DFT results

At the scalar-relativistic r2SCAN level, the Ge + Ag system (two neutral atoms in free space) (lowest electronic state found, positive if the Ag end is positive) shows a dipole moment (0.7 Å apart) of -2.16 D, a dipole moment (0.8 Å apart) of -1.71 D, a dipole moment (0.9 Å apart) of -0.71 D, a dipole moment (1 Å apart) of -1.30 D, a dipole moment (1.1 Å apart) of -0.76 D and a dipole moment (1.2 Å apart) of -0.37 D.

At the ωB97M-V without VV10//ωB97X-D3(BJ) level, gaseous AlCl2(NEt2) (name: dichloro(diethylamido)aluminium) shows a dipole moment of 2.44 D.

According to PBE0-D3(BJ), gaseous Co(CO)3 has a dipole moment of 0.00 D, a HOMO energy of -6.58 eV, a computed HOMO-LUMO gap of 3.70 eV, a zero-point energy of 62.4 kJ/mol, a standard entropy at 298 K of 361 J/(mol K) and a harmonic wavenumber of the strongest infrared band of 2099 cm-1.

At the PBE0-D3(BJ) level, gaseous CuCl(C2Me2) (C2Me2: 2-butyne) shows a dipole moment of 6.98 D, a HOMO energy of -6.88 eV, a computed HOMO-LUMO gap of 5.85 eV, a zero-point energy of 228.5 kJ/mol, a standard entropy at 298 K of 386 J/(mol K) and a harmonic wavenumber of the strongest infrared band of 1467 cm-1.

According to ωB97M-V without VV10//ωB97X-D3(BJ), gaseous Hf(SH)3 (name: tris(sulfanyl)hafnium) has a dipole moment of 0.92 D.

According to ωB97M-V without VV10//ωB97X-D3(BJ), gaseous SbBr2 (name: antimony dibromide) has a dipole moment of 2.17 D.

At the ωB97X-D3(BJ) level, gaseous Al((CH3)3CNH)Cl2 shows a dipole moment of 2.88 D.

According to ωB97X-D3(BJ), gaseous W(C2H5)Cl5 has a dipole moment of 2.59 D.

According to ωB97X-D3(BJ), gaseous Si(CH3)3(NHSiH2OSiH2OSiH2OSiH2OSi(CH3)3) has a dipole moment of 2.26 D.

According to ωB97X-D3(BJ), gaseous W(CH3CH(CH3)O)F5 has a dipole moment of 5.52 D.

At the ωB97M-V without VV10//ωB97X-D3(BJ) level, gaseous CrOF4 (name: tetrafluorooxochromium) shows a dipole moment of 1.15 D.

At the scalar-relativistic r2SCAN level, an isolated pair of neutral V and Ta atoms (lowest electronic state found, positive if the Ta end is positive) shows a dipole moment (1.3 Å apart) of -0.23 D, a dipole moment (1.4 Å apart) of -0.25 D, a dipole moment (1.5 Å apart) of -2.17 D, a dipole moment (1.6 Å apart) of -2.03 D, a dipole moment (1.8 Å apart) of -1.52 D and a dipole moment (2 Å apart) of -1.40 D.

According to PBE0-D3(BJ), gaseous ZnH(OtBu) has a dipole moment of 0.95 D, a HOMO energy of -7.31 eV, a computed HOMO-LUMO gap of 6.85 eV, a zero-point energy of 345.8 kJ/mol, a standard entropy at 298 K of 374 J/(mol K) and a harmonic wavenumber of the strongest infrared band of 1230 cm-1.

At the scalar-relativistic r2SCAN level, the Li + Ag system (two neutral atoms in free space) (lowest electronic state found, positive if the Ag end is positive) shows a dipole moment (0.8 Å apart) of -5.25 D, a dipole moment (0.9 Å apart) of -5.57 D, a dipole moment (1 Å apart) of -4.71 D, a dipole moment (1.1 Å apart) of -3.94 D, a dipole moment (1.2 Å apart) of -3.54 D and a dipole moment (1.3 Å apart) of -3.39 D.

According to scalar-relativistic r2SCAN, the S + Ru system (two neutral atoms in free space) (lowest electronic state found, positive if the Ru end is positive) has a dipole moment (1.2 Å apart) of -0.02 D, a dipole moment (1.3 Å apart) of -0.42 D, a dipole moment (1.4 Å apart) of -0.01 D, a dipole moment (1.5 Å apart) of 0.32 D, a dipole moment (1.6 Å apart) of 1.70 D and a dipole moment (1.8 Å apart) of 2.45 D.

According to scalar-relativistic r2SCAN, an isolated pair of neutral S and Os atoms (lowest electronic state found, positive if the Os end is positive) has a dipole moment (1.3 Å apart) of -0.56 D, a dipole moment (1.4 Å apart) of -0.26 D, a dipole moment (1.5 Å apart) of -0.07 D, a dipole moment (1.6 Å apart) of 0.11 D, a dipole moment (1.8 Å apart) of 1.08 D and a dipole moment (2 Å apart) of 2.48 D.